Within PBE+D3, zinc-blende ZnS (F-43m) is found to have a theoretical band gap of 2.17 eV. In the lab, it shows a band gap of 3.7 eV (zincblende, 300 K).